| compound | space group | case | functional | remark | result |
|---|---|---|---|---|---|
| bond cleavage in SiH$_4$* to yield SiH$_3$* and H* on Mo(110) with an acetylacetonate adlayer of 1.7 ligands nm⁻² | - | 1.75 nm² cell, acac: acetylacetonate | harmonic transition-state theory on RPBE//rev-vdW-DF2 | the layer rearranges into a higher form than its reference, and a lower one may exist; an adsorbed state may be short-lived; it may split as it lands; the search may have missed a lower arrangement of the layer; no saddle, as the path falls straight to the products | log10 of the forward rate constant in s⁻¹ at 200 °C 13.0; log10 of the forward rate constant in s⁻¹ at 300 °C 13.0; log10 of the forward rate constant in s⁻¹ at 400 °C 13.0 |
| wurtzite aluminum nitride | P6$_3$mc | Hf substitutional on Al next to a S substitutional on N, charge +1, spin 1/2, about Cs symmetry, nucleus: Al with 4 N at 1.86 to 1.90 Å, 3.23 Å from the atom with the most spin, mean of 2 alike | DD-PBE0 on HSE06 geometries | - | aluminum-27 nuclear quadrupole coupling eQV_zz/h -2.92 MHz; atomic spin population (Voronoi partitioning) 0.006 electrons |
| amorphous indium-gallium oxide (1:2 In:Ga) | - | O atom (bonded to 2 In and 1 Ga; 3.76 Å from the defect) at interstitial H (charge -1; as H on metal; nearest metals Ga at 1.8 Å, In at 2.1 Å, In at 2.4 Å, In at 3.3 Å and Ga at 3.5 Å) | DFT-r2SCAN | such values missed their lab check; a learned potential made the glass; usually not the lowest form at this charge; includes a lasting rearrangement of the glass | C_Q(¹⁷O) 5.18 MHz; asymmetry η$_Q$ of the quadrupole coupling tensor 0.37 |
| Ti (titanium) | P6$_3$/mmc | open step edge parallel to [1-100] between (0001) terraces, no reconstruction, monolayer-high | LDA on rescaled PBEsol geometries | not checked against measurements; fitted to a few narrow terraces | A in the step energy per length β(w) = β$_0$ + A/w² (w = terrace width) 344 meV Å |
| p(2×2)-O on Ir(111) at a quarter monolayer in fcc hollows | - | band of the skeletal bend at C bonded to three C and Ru (mixed with the skeletal bend at CH bonded to two C and Ru; the 3rd highest in wavenumber of 4 such; 2 modes per cell) at the reacting site after the step Ru(EtCp)2 → C14H17Ru* + H* (Ru(EtCp)2 dissociates at a C-H bond of an ethyl's CH3), simulation cell of 1.0 nm² | rev-vdW-DF2 | not checked against measurements; the product may have lower forms | infrared band strength per cell for out-of-plane polarisation 1.3 km/mol |
| Li-Al co-doped h-BN-like ZnO (8.33% Li, 8.33% Al of cation sites), constrained to be planar | - | fully relaxed, single Zn$_{40}$Li$_4$Al$_4$O$_{48}$ SQS | r2SCAN+rVV10 | - | mean Bader charge on Zn atoms 1.31 e; mean Bader charge on Li atoms 0.90 e; mean Bader charge on Al atoms 2.58 e; mean Bader charge on O atoms -1.38 e |
| H-covered Si(111) | - | reaction SnCl2(g) + H* → SnHCl2* (insertion in a surface bond) at a surface Si atom, 1.15 nm² cell | r2SCAN+rVV10 | not checked against measurements | pre-reaction adsorption energy (negative = energetically favorable) -0.47 eV; relative energy of the product (non-interacting reactants taken as zero) -0.47 eV |
| m-hafnium dioxide | - | Pb substitutional on Hf, charge -1, spin 1/2, about C1 symmetry, nucleus: O with 2 Hf at 1.99 to 2.08 Å and 1 Pb at 2.18 Å, 2.18 Å from the atom with the most spin | DD-PBE0 on HSE06 geometries | this charge is never the stable one | ¹⁷O A$_{iso}$ -63.7 MHz; ¹⁷O anisotropic hfi parameter (A∥ − a)/2 -15.4 MHz; ¹⁷O nuclear quadrupole coupling e²Qq/h -2.62 MHz; atomic spin population (Voronoi partitioning) 0.094 electrons |
| SiH$_2$Cl$_2$* ⟶ SiHCl$_2$* + H* on a 3.4 nm⁻² EtCp-precovered, Si-terminated CoSi$_2$(111) surface | - | A = 1.49 nm² | harmonic transition-state theory on optB88-vdW//rev-vdW-DF2 | the same calculation in rev-vdW-DF2 missed its lab check on clean surfaces' barriers; the layer has a lower arrangement that the search missed; the barrier may be too high, as the path starts above the reactants' lowest state; DFT didn't follow the whole path | log10 of the forward rate constant in s⁻¹ at 200 °C 4.1; log10 of the forward rate constant in s⁻¹ at 300 °C 5.3; log10 of the forward rate constant in s⁻¹ at 400 °C 6.2; log10(reaction probability per collision from the gas) at 300 °C, site blocking by the layer ignored -6.3 |
| LuAlSi | Cmcm | (110) top surface, current along [1-10], single crystal with fully diffuse surfaces | r2SCAN + a Boltzmann size-effect model | not checked against measurements; its bulk resistivity comes from a calculation that missed its lab check | resistivity at 295 K for a film thickness of 5 nm 60.3 μΩ·cm; resistivity at 295 K for a film thickness of 10 nm 42.4 μΩ·cm; resistivity at 295 K for a film thickness of 20 nm 32.8 μΩ·cm |
| HfO$_2$ (polar orthorhombic Pca2₁) doped with Er on 6.25% of the cation sublattice and charge-balanced by vacancies on 1.56% of O sites | - | (001) film with ε$_{xx}$ = ε$_{yy}$ = 0% in the film plane, one Hf$_{30}$Er$_2$O$_{63}$ SQS supercell, all polar units switched together via the tetragonal phase | HSE06 on r2SCAN+rVV10 geometries | not checked against measurements; the tetragonal structure is no minimum here, so the path may pass by others | ferroelectric switching energy barrier 66.7 meV per formula unit |
| COH* → CO* + H* on Al/Ru-terminated RuAl(110) | - | - | harmonic transition-state theory on r2SCAN+rVV10//rev-vdW-DF2 | the same calculation in rev-vdW-DF2 missed its lab check on barriers; the slab's lower magnetic state isn't used | log10 of the forward rate constant in s⁻¹ at 200 °C 4.7; log10 of the forward rate constant in s⁻¹ at 300 °C 6.2; log10 of the forward rate constant in s⁻¹ at 400 °C 7.3; log10 of the backward rate constant in site⁻¹ s⁻¹ at 300 °C and unit coverages -5.0 |